Simulation summary

crystal; symmetry; case; theory; theoretical energy band gap [eV]
CrNbCN; R3m; -; PBEsol+DMFT; 0.00
SnTaNbO6; Cm; (0 1 0) surface plane, 3.8 Å film; hybrid DFT (HSE06); 4.17
HfTa5Mo6; Immm; -; HSEsol; 0.00
YGa6; P4/nbm; (1 0 1) surface plane, 11.6 Å film; HISS; 0.00
Y6PtZn5; Cmmm; (0 1 0) surface plane, 7.4 Å film; hybrid DFT (HSE06); 0.00
Hf3ZrIn3; P63/m; (0001) surface, 10.0 Å film; HISS; 0.00
Co3AuSn2; P-3m1; (10-10) surface plane, 14.9 Å film; DFT (LDA); 0.00
Nb2FeGa3; P63/mmc; -; hybrid DFT (HSE06); 0.00
Hf2CuSi4; Cmcm; (0 0 1) surface plane, 7.3 Å film; HISS; 0.00
Cd2Zn3S4Se; Imm2; (100) surface, 5.9 Å film; hybrid DFT (HSE06); 2.78
Rb2CuAuCl2Br4; I4/mmm; (1 0 0) surface plane, 3.7 Å film; HISS; 2.09
Ti5O2; C2/c; (0 0 1) surface plane, 10.7 Å film; DFT-PBEsol; 0.00